According to rev-vdW-DF2, CH2C(CH)CH2 adsorbed on Si-terminated t-WSi2(112) has a closest C(ads)–Si(surf) contact of 1.85 Å, a closest C(ads)–W(surf) contact of 2.47 Å, a longest C–H bond in the adsorbed species of 1.10 Å and a maximum C–C bond distance in the adsorbate of 1.48 Å. At the rev-vdW-DF2 level, surface-bound C2H5 on silicon-terminated Mo5Si3(110) shows a closest C(ads)–Si(surf) contact of 1.93 Å, a d(C–H) in the adsorbate of 1.10 Å and a r(C–C) within the adsorbate of 1.53 Å. According to rev-vdW-DF2, Ti(CH3)2Cp2 adsorbed on Si-terminated C49-TiSi2(021) (axes a < c < b) has a closest C(ads)–Si(surf) contact of 1.93 Å, a closest C(ads)–Ti(surf) contact of 2.67 Å, a closest H(ads)–Ti(surf) contact of 2.13 Å, a longest Ti–C bond in the adsorbed species of 2.61 Å and a maximum C–C bond distance in the adsorbate of 1.43 Å. According to rev-vdW-DF2, hexafluorobutadiene adsorbed on bare CoSi2(111), ending in a Si-Co-Si trilayer (coverage 0.91 per nm², intact) (remark: at best metastable, as a reacted form is lower in r2SCAN+rVV10) has a shortest bond length between an C atom of the adsorbate and an Si atom of the surface of 2.00 Å. According to rev-vdW-DF2, cyclo[CH2CH2CH2CH2CH] adsorbed on the Si-terminated (011) surface of MnP-type RhSi (b < a < c) has a closest C(ads)–Si(surf) contact of 1.92 Å and a maximum C–C bond distance in the adsorbate of 1.56 Å. At the rev-vdW-DF2 level, the C2H5 adsorbate on the Co/Si-terminated CoSi(100) facet shows a closest C(ads)–Si(surf) contact of 1.95 Å, a closest H(ads)–Co(surf) contact of 1.81 Å, a longest C–H bond in the adsorbed species of 1.16 Å and a r(C–C) within the adsorbate of 1.53 Å. According to rev-vdW-DF2, CH3NCH adsorbed on Ni/Si-terminated NiSi(010) (axes b < a < c) has a closest C(ads)–Si(surf) contact of 1.89 Å, a closest N(ads)–Si(surf) contact of 1.87 Å, a d(C–H) in the adsorbate of 1.10 Å and a longest C–N bond in the adsorbed species of 1.46 Å. At the rev-vdW-DF2 level, CH3CH2CH2 adsorbed on Si-terminated hexagonal MoSi2(10-11) shows a closest C(ads)–Si(surf) contact of 1.91 Å and a maximum C–C bond distance in the adsorbate of 1.54 Å.